Task: estimate the PBEsol result for Al2Zr3 in P42/mnm, #136.
Answer: bulk elastic modulus 112 GPa

Q: What does r²SCAN give for lead dioxide in I4/m, #87?
A: The bulk elastic modulus is 74 GPa.
When PbO2 (rutile type, P42/mnm) is measured, the bulk modulus is 175 GPa.

Task: estimate the r2SCAN+rVV10 result for calcium selenite in Pnma, #62.
Answer: bulk elastic modulus 72 GPa

Task: estimate the r²SCAN result for ZnBe4Pt in F-43m, #216.
Answer: bulk elastic modulus 170 GPa